Simulation summary

Q: What does HSE06 on r2SCAN geometries give for an In atom (neighbours O at 2.08, 2.08, 2.29 and 2.38 Å; nearest metal Ga at 3.19 Å; 2.04 Å from the defect) with the most spin in its sphere at an O vacancy (charge +1; the missing O was bonded to 2 In and 1 Ga; nearest metals In at 2.0 Å, In at 2.1 Å, Ga at 2.3 Å, Ga at 3.5 Å and In at 3.8 Å) in amorphous InGaZnO4 (cooled at 270 K/ps) (remark: not checked against measurements; a learned potential made the glass; this method's Ga and In couplings were 30 to 70% too small in two measured radicals; the isotropic part lacks core polarization; this form is never the stable one in HSE06)?
A: The Fermi contact term for ¹¹⁵In is 4660 MHz, the ¹¹⁵In A-tensor principal value (smallest by absolute value) is 4569 MHz, the principal hyperfine parameter A_ii of ¹¹⁵In (second largest in magnitude) is 4573 MHz and the ¹¹⁵In hyperfine coupling tensor principal component (largest in magnitude) is 4838 MHz.

Q: What does HSE06 on r2SCAN geometries give for an O atom (bonded to 2 In and 1 Ga; 2.66 Å from the defect) at an O vacancy holding two H (charge 0; as two H on metals; the missing O was bonded to 2 In, 1 Ga and 1 Zn; nearest metals In at 1.6 Å, Ga at 1.8 Å, Zn at 2.7 Å, In at 3.3 Å and Ga at 3.8 Å) in amorphous In-Ga-Zn oxide (In:Ga:Zn = 1:3:2) (remark: such values missed their lab check; a learned potential made the glass; the structure isn't a minimum in HSE06; includes a lasting rearrangement of the glass)?
A: The oxygen-17 quadrupolar coupling C_Q is 5.28 MHz.

Task: estimate the rev-vdW-DF2 result for the reaction MoCl5* + SiI3* → MoCl4* + SiClI3* on Si-terminated Mo3Si(110) (remark: this method missed its lab check).
Answer: transition-state energy relative to the separately adsorbed reactants 0.77 eV

Q: What does r2SCAN+rVV10//rev-vdW-DF2 give for *CH3C(CH3)OH → *CH3C(CH3)O + *H over Rh(111) (remark: the same calculation in rev-vdW-DF2 missed its lab check; the slab's lower magnetic state isn't used)?
A: The intrinsic activation energy of the surface step, from the adsorbed reactant is 0.77 eV.

Task: estimate the r2SCAN+rVV10//rev-vdW-DF2 result for AlH2(acac)* on Cu(111) (acac: acetylacetonate) (remark: the same calculation in rev-vdW-DF2 missed its lab check; some starts fell apart, so it may be short-lived).
Answer: adsorbate binding energy (negative = attractive) -1.91 eV and formation energy relative to Al(s), CH4(g), H2O(g) and H2(g) 3.02 eV

Task: estimate the r²SCAN result for interstitial Mo in ScAl7N8 in Cm (an ordered alloy) (remark: the spin is unsure; a lower state may be missing).
Answer: Mo site-projected magnetic moment inside the PAW augmentation sphere, defect charge +3 2.15 μB, Mo site-projected magnetic moment inside the PAW augmentation sphere, defect charge +2 1.43 μB and Mo site-projected magnetic moment inside the PAW augmentation sphere, defect charge +1 0.73 μB

Q: What does ωB97M(2)//PBE0-D3(BJ) give for the gas-phase reaction AlH2(dmap) → AlH2 + dmap (dmap: 1-dimethylamino-2-propoxide) (remark: not checked against measurements)?
A: The reaction enthalpy at 298 K is 585.1 kJ/mol.

Q: What does r2SCAN+rVV10 give for w-AlN with mutually compensating cation and nitrogen vacancies (4.17% and 4.17% of the respective sublattices) (stress-free, Al46N46 cell, single domain)?
A: The electronic (clamped-ion) part of the piezoelectric coefficient e33 is -0.34 C m⁻², the e33^int is 1.85 C m⁻² and the elastic constant C33 without internal-strain relaxation is 419 GPa.